Crystal & Symmetry & Case & Theory & Remark & Result \\
\hline
Pt2Mo-type VNi$_{2}$(001) slab & - & 11.3 Å slab & r2SCAN meta-GGA & - & DOS within ~0.2 eV of E$_{F}$ 1.168 states/eV per atom \\
TaTiSi$_{2}$(100) slab & Cmmm & 5.4 Å slab & PW91 & doubtful & DOS within ~0.2 eV of E$_{F}$ 0.887 states/eV per atom \\
WTiO$_{4}$(100) slab & Pmma & 3.9 Å slab & WC & - & DOS within ~0.2 eV of E$_{F}$ 0.196 states/eV per atom \\
W$_{3}$MoSi$_{8}$(010) slab & Cmmm & 3.9 Å slab & PW91 & - & DOS within ~0.2 eV of E$_{F}$ 1.135 states/eV per atom \\
TiMo & Cmmm & - & GGA-PBEsol & - & DOS within ~0.2 eV of E$_{F}$ 1.209 states/eV per atom; avg. Fermi velocity v$_{F}$ 4.423 10⁵ m/s \\
In$_{2}$Sb$_{2}$Se$_{3}$Te$_{3}$ & Cm & - & DFT-LDA & doubtful & DOS within ~0.2 eV of E$_{F}$ 0.096 states/eV per atom \\
CoCu$_{2}$ & - & (0001) surface slab, approx. thickness: 13 Å, orientation: {111} (parent cubic basis), substitution: Au for outermost Cu & rVV10 & - & DOS within ~0.2 eV of E$_{F}$ 0.912 states/eV per atom; spin polarization near E$_{F}$ -64.61 %; maximum site-projected spin moment 1.671 μB \\
face-centered cubic platinum(001) slab & - & 9.9 Å slab & r2SCAN meta-GGA & - & DOS within ~0.2 eV of E$_{F}$ 1.648 states/eV per atom \\
TaNb$_{3}$AsP$_{3}$(010) slab & Cm & 6.7 Å slab & optB88-vdW & - & DOS within ~0.2 eV of E$_{F}$ 0.612 states/eV per atom \\
1T-cobalt ditelluride & - & - & rev-vdW-DF2 & - & DOS within ~0.2 eV of E$_{F}$ 0.505 states/eV per atom; avg. Fermi velocity v$_{F}$ 5.680 10⁵ m/s \\
Co2NiSi6 & P-3m1 & (10-10) surface, 9.8 Å film & GGA-PBE & - & DOS within ~0.2 eV of E$_{F}$ 0.379 states/eV per atom \\
EuAl$_{4}$(100) slab & I4/mmm & 4.3 Å slab & GGA-PBE & doubtful & DOS within ~0.2 eV of E$_{F}$ 1.104 states/eV per atom; spin polarization near E$_{F}$ 55.84 % \\